gaseous TeI, name: tellurium monoiodide by PBE0-D3(BJ)//ωB97X-D3(BJ) (remark: not checked against measurements) → vertical ionization energy 8.37 eV, IP_ad 8.37 eV, electron affinity (adiabatic) 2.29 eV